First-principles data

## LuSeF (P4/nmm, #129)
r2SCAN results
volume: 17 Å³/atom

## RbSbB₂O₆ (Cc, #9)
PBE results
net magnetic moment μ: 0.0 Bohr magnetons per atom

## RbBiClF₆ (P1̄, #2)
GW (G₀W₀@HSE06) results
calculated E_g: 4.9 eV

## Ba₃InO₃N (Pmn2₁, #31)
r2SCAN+rVV10 results
ΔH_f: -2.0 eV/atom